Task: estimate the r2SCAN result for tetragonal LaHfTaIr2 (space group I-4m2, tetragonal).
Answer: elastic stiffness constant C11 242 GPa, elastic stiffness constant C12 115 GPa, elastic stiffness constant C13 114 GPa, elastic stiffness constant C33 201 GPa, elastic stiffness constant C44 35.1 GPa and elastic stiffness constant C66 68.8 GPa

Q: What does r2SCAN+rVV10 give for monoclinic La6Ge2SeS3 (space group C2/m, monoclinic)?
A: The absorption cross section per particle volume (C_abs/V) for a small sphere immersed in water, 400 to 700 nm is 17 μm²/μm³ and the absorption cross section per particle volume (C_abs/V) for a small sphere immersed in water, 700 to 1350 nm is 11 μm²/μm³.

Q: What does r2SCAN+rVV10 give for monoclinic Ba6Rh2As (space group C2/m, monoclinic)?
A: The magnetic moment per atom is 0.04 μB per atom.

Q: What does r2SCAN+rVV10 shifted to the HSE06 gap give for Rb2K3Br5 (space group C2/m)?
A: The long-wavelength refractive index is 1.60, the electronic part of the relative permittivity (εel) is 2.57, the real refractive index (589 nm) is 1.63, the birefringence Δn at long wavelengths is 0.009, the birefringence Δn at 589 nm is 0.009 and the Abbe number (νd) is 38.

Q: What does r2SCAN+rVV10 give for monoclinic Ta2PdSe2S4 (space group C2/m, monoclinic)?
A: The free-carrier plasma energy without interband screening is 1.92 eV, the unscreened plasma energy (minimum over polarisation directions) is 0.32 eV, the lowest plasmon energy is 21.58 eV, the solar-weighted absorptance of an optically thick sample is 66 %, the visible light transmission (VLT) through a 10 nm film is 44 % and the spectral width of the indefinite-permittivity range is 0.35 eV.

Task: estimate the HSE06 result for monoclinic CsBa2Br5 (space group P21/c, monoclinic).
Answer: calculated smallest direct gap 5.63 eV, calculated SOC-corrected band gap 5.48 eV and calculated minimum direct band gap with spin-orbit coupling 5.48 eV

Q: What does HSE06 give for BiCu2O2(PO4) (space group Pnma)?
A: The maximum absolute local magnetic moment on Cu (atomic-sphere integration) is 0.75 μB and the maximum absolute local magnetic moment on O (atomic-sphere integration) is 0.14 μB.

Task: estimate the r2SCAN result for monoclinic Ce2O(CN2)2 (space group C2/c, monoclinic).
Answer: electron density-of-states effective mass 13 m_0, effective density of states in the conduction band at room temperature 1.1e+21 cm^-3, energy distance to the next-lowest conduction band with the same spin orientation 0.00 eV, opposite-spin CB edge relative to the overall CB minimum 0.55 eV, hole DOS effective mass 28 m_0 and 300 K effective density of valence-band states NV 3.7e+21 cm^-3

Task: estimate the r2SCAN+rVV10 result for monoclinic Tl3Sr2USe6 (space group C2/m, monoclinic).
Answer: number of electrons in occupied 6s states per Tl atom 1.9, normalized first moment of the occupied Tl 6s projected density of states about the VBM -4.14 eV, number of electrons in occupied 6p states per Tl atom 1.0, number of electrons in occupied 6d states per U atom 2.7, number of electrons in occupied 5f states per U atom 2.8 and normalized first moment of the occupied U 5f projected density of states about the VBM -0.67 eV

Q: What does r2SCAN give for KCu2Sc3Se6 (space group C2/m)?
A: The mean atoms-in-molecules (AIM) basin volume for K is 25.7 Å³, the mean atoms-in-molecules (AIM) basin volume for Cu is 13.9 Å³, the mean atoms-in-molecules (AIM) basin volume for Sc is 10.6 Å³ and the mean atoms-in-molecules (AIM) basin volume for Se is 33.6 Å³.

Task: estimate the r2SCAN result for cubic Tl3ScF6 (space group Fm-3m, cubic).
Answer: mean atoms-in-molecules (AIM) basin volume for Tl 30.3 Å³, mean atoms-in-molecules (AIM) basin volume for Sc 7.9 Å³ and mean atoms-in-molecules (AIM) basin volume for F 16.1 Å³

Q: What does r2SCAN give for tetragonal GdDyZn2As2O2 (space group P4mm, tetragonal) (remark: 4f levels left out)?
A: The calculated smallest direct gap is 1.49 eV.

Q: What does r2SCAN give for tetragonal CsAg7S4 (space group P4/n, tetragonal)?
A: The r²SCAN bandgap excluding SOC is 0.81 eV.

Task: estimate the HSE06 result for monoclinic Tl2CaThTe4 (space group P2/m, monoclinic).
Answer: calculated smallest direct gap 1.16 eV, calculated SOC-corrected band gap 0.98 eV and calculated minimum direct band gap with spin-orbit coupling 1.07 eV

Q: What does r2SCAN give for rhombohedral Y6PaO12 (space group R-3, rhombohedral)?
A: The density of states at the Fermi level with spin-orbit coupling is 0.52 per eV per atom.

Q: What does r2SCAN+rVV10 shifted to the HSE06 gap give for tetragonal Rb2TlNbS4 (space group I-4, tetragonal)?
A: The no(589 nm) is 2.49 and the refractive index nc at 589 nm is 2.31.